Computed values

ZrTiVO [Immm] by DFT-PBEsol → longitudinal speed of sound in a polycrystal 6.054 km/s, transverse speed of sound in a polycrystal 2.643 km/s, elastic Debye temperature 372.0 K
Ir₃V [Pm3̄m, #221] by MACE-MPA-0 (machine-learned potential) → formation energy -0.5 eV per atom